First-principles data

Mg2AsI (space group R3m), -3% uniaxial strain along [11-20] | GW (G0W0@PBEsol) | theoretical band gap: 1.45 eV
InBi₂SbSe₆ (space group R3m, #160) | rVV10 | volume: 28.7 Å³ per atom
ordered In₀.₅Ga₀.₅N (space group R3m, #160), uniaxial [0001] strain of -1% | DFT (PBEsol) | energy relative to the unstrained cell: 1.203 meV/atom | uniaxial stress, positive in tension: -2.756 GPa
Ge₂ZrSiO₆ (space group Pmm2, #25) | r2SCAN meta-GGA | electron effective mass: 0.38 electron masses
L12 AlNi₃, under 12 GPa pressure | DFT-LDA (remark: doubtful: the smearing may have much effect on the result) | magnetic moment: 0.00 μB per atom; vs experiment: AlNi3 (L12, Pm-3m) at ambient pressure: saturation moment per atom 0.0575 μB
molybdenum tin telluride (MoSnTe₄) (space group P6̄m2, #187), in the unit cell of MoVTe₄ | DFT-LDA | density of states within about 0.2 eV of the Fermi level: 0.427 states/eV per atom
ordered Mg₀.₅Hg₀.₂₅Zn₀.₂₅S (space group Cm, #8) | DFT-LDA (remark: doubtful: it includes the strain energy of another functional's geometry) | formation energy: -0.97 eV per atom
intermetallic RuNiCu₂ (space group Cm, #8), +2% equibiaxial strain in (100) | DFT (PBE) | volume: 12.6 Å³ per atom
Zn3HgS4 (space group P3m1) | r2SCAN meta-GGA | formation energy: -0.76 eV per atom
lutetium tantalum oxide (LuTaO₄) (space group P1, #1) | AM05 (remark: doubtful: it includes the strain energy of another functional's geometry) | energy relative to the P2/c order: 65.19 meV/atom
ordered ZnGe₀.₅Si₀.₅N₂ (space group P2₁, #4), +1% equibiaxial strain in (001) | HSE06@PBE | theoretical smallest direct gap: 4.200 eV
ordered Cd₀.₈₇₅Mg₀.₁₂₅Se (space group P3m1, #156) | DFT (PBE) | hole mass (harmonic mean over directions): 0.240 m_e
BiAlO3 (space group C2/m) | r2SCAN meta-GGA | theoretical band gap: 1.70 eV
Ba2InTaO6 (space group P4/mmm) | WC (remark: doubtful) | hole mass (harmonic mean over directions): 0.664 m_e
Te₄Se₅ (space group P1, #1), P1 site ordering, fraction of unlike pairs = 67% | PET-OMAD-S (machine-learned potential) | formation energy: 0.00 eV per atom
intermetallic MgLu₂Ga (space group Fm3̄m, #225), in the unit cell of MgLu₂Al | DFT (PBEsol) | density of states within about 0.2 eV of the Fermi level: 0.604 states/eV per atom | mean Fermi velocity: 4.076 10⁵ m/s | shear modulus (Hill average): 31.68 GPa | Young's modulus (Hill average): 80.06 GPa | elastic constant C11: 72.26 GPa | elastic constant C12: 48.46 GPa
Ge₃N₄ (space group P31c, #159) | PET-OMat-S (machine-learned potential) | volume: 12.8 Å³ per atom
intermetallic MoRu₉ (space group P6̄m2, #187) | r2SCAN meta-GGA | lattice constant a: 2.715 Å | lattice constant c: 21.46 Å | density: 12.19 g/cm³ | mean distance to the nearest neighbour: 2.647 Å | shortest distance from Ru to its first shell of neighbours: 2.631 Å | longest distance from Ru to its first shell of neighbours: 2.723 Å
ordered Cd₀.₂₅Zn₀.₇₅Te (space group Amm2, #38), uniaxial [001] strain of +2.4% | AM05 | volume: 29.8 Å³ per atom
lithium bismuth oxide (LiBiO₃) (space group R3̄c, #167), -2% equibiaxial strain in (0001) | mBJ | theoretical band gap: 1.21 eV; vs experiment: unstrained LiBiO3 (Pccn): optical gap 1.7 eV (diffuse reflectance)
C49 TiSi2 (space group Cmcm), +0.75% biaxial strain in the (001) plane | DFT (PBE) (remark: doubtful: the average over energy may be far from the value at the Fermi level itself, and can even change the other way) | density of states within about 0.2 eV of the Fermi level: 0.266 states/eV per atom
Cd3S2Se (space group P3m1), -3% biaxial strain in the (10-10) plane | PBE0@PBE | theoretical band gap: 2.37 eV
PbSi₄C₅ (space group I4̄, #82) | HSE06@PBE | theoretical band gap: 2.77 eV
CSi₃ (space group P4̄m2, #115), +2.25% [100]/[001] shear strain | r2SCAN meta-GGA | density of states at the Fermi level: 0.073 states/eV per atom